MnMgPbCl6 (space group P-31c)
functional: r²SCAN+U+rVV10
electron effective mass: 1.30 mₑ

FeNiSi2O6 (space group C2/c)
functional: r²SCAN+U shifted to the HSE06 gap
589 nm refractive index along an indicatrix axis inclined at 24° to a: 1.79
refractive index nb at 589 nm: 1.81
principal index of refraction at λ = 589 nm with vibration direction 39° from c: 1.82

Zn4Rh5Ni (space group P4/mmm)
functional: DFT (r2SCAN)
lightness in the CIE L*a*b* color space: 80
CIELAB a* (+ red, − green): -1
color parameter b*: 0.00
chroma (C*ab): 1

IrFeYO6 (space group P-31c)
functional: r²SCAN+U
Y 4d electron count per atom (filled states): 1.2
band center ε_4d − E_VBM of occupied Y states: -3.81 eV
Fe 3d electron count per atom (filled states): 5.6
band center ε_3d − E_VBM of occupied Fe states: -6.54 eV
Ir 5d electron count per atom (filled states): 6.1
band center ε_5d − E_VBM of occupied Ir states: -5.25 eV

barium cobalt arsenate (space group P-1)
functional: hybrid DFT (HSE06)
calculated min. direct gap: 4.11 eV

cubic perovskite barium ruthenium trioxide
functional: DFT (r2SCAN)
Ba 5p electron count per atom (filled states): 5.9
barycentre of the filled part of the Ba 5p band referenced to the Fermi energy: -11.97 eV
Ru 4d electron count per atom (filled states): 5.9
barycentre of the filled part of the Ru 4d band referenced to the Fermi energy: -4.06 eV
O 2p electron count per atom (filled states): 5.0
barycentre of the filled part of the O 2p band referenced to the Fermi energy: -4.18 eV

GaPt6Mn5 (space group Immm)
functional: DFT (r2SCAN)
Mn 3d electron count per atom (filled states): 5.5
barycentre of the filled part of the Mn 3d band referenced to the Fermi energy: -3.17 eV
Pt 5d electron count per atom (filled states): 9.1
barycentre of the filled part of the Pt 5d band referenced to the Fermi energy: -3.68 eV
Ga 4s electron count per atom (filled states): 1.3
barycentre of the filled part of the Ga 4s band referenced to the Fermi energy: -7.50 eV

NiHfScSi2 (space group C2/m)
functional: DFT (r2SCAN)
density of states at the Fermi energy: 0.40 per eV per atom

Sn2La6AsSe3 (space group C2/m)
functional: r²SCAN+rVV10
dNN(La–As): 3.09 angstrom
dNN(La–Se): 3.10 angstrom
dNN(La–Sn): 3.14 angstrom

PtRu2Y4 (space group R-3m)
functional: DFT (r2SCAN)
imaginary part of the interband dielectric function at 0.5 eV: 48
imaginary part of the interband dielectric function at 0.75 eV: 54
imaginary part of the interband dielectric function at 1 eV: 44
imaginary part of the interband dielectric function at 1.25 eV: 36
imaginary part of the interband dielectric function at 1.5 eV: 32
imaginary part of the interband dielectric function at 2 eV: 17

C12H9Cl2N3O4 (space group P-1)
functional: r²SCAN+rVV10
effective mass of holes in the a direction: 1.9 mₑ

Zn6Au6Y (space group Immm)
functional: DFT (r2SCAN)
unscreened plasma frequency: 4.90 eV
r.m.s. Fermi speed: 7.16 ×10⁵ m/s
product of resistivity and mean free path: 16.0 ×10⁻¹⁶ Ω m²
minimum plasma frequency: 4.53 eV
largest intraband plasma frequency: 5.47 eV
ρλ product along the best axis: 13.8 ×10⁻¹⁶ Ω m²

PdAgZn2 (space group P2/m)
functional: DFT (r2SCAN)
principal EFG component Vzz at the Pd site: -1.99 ×10²¹ V/m²
(Vxx − Vyy)/Vzz at the Pd site: 0.86
absolute value of eQV_zz/h at the palladium nucleus: 31.8 MHz
highest nuclear quadrupole resonance frequency of palladium: 8.60 MHz
principal EFG component Vzz at the Ag site: 2.17 ×10²¹ V/m²
(Vxx − Vyy)/Vzz at the Ag site: 0.38

Sn2AuPdLa (space group P21/m)
functional: DFT (r2SCAN)
Fermi-level density of states g(EF) in the presence of SOC: 0.37 per eV per atom

PuLi2Rb2O6 (space group R-3m)
functional: DFT (r2SCAN)
dNN(Li–O): 1.85 angstrom
dNN(Pu–O): 1.96 angstrom
dNN(Rb–O): 3.02 angstrom

Pt3MnTi2 (space group P4/mmm)
functional: DFT (r2SCAN)
Ti 3d electron count per atom (filled states): 2.9
barycentre of the filled part of the Ti 3d band referenced to the Fermi energy: -2.22 eV
Mn 3d electron count per atom (filled states): 5.5
barycentre of the filled part of the Mn 3d band referenced to the Fermi energy: -3.38 eV
Pt 5d electron count per atom (filled states): 8.9
barycentre of the filled part of the Pt 5d band referenced to the Fermi energy: -4.07 eV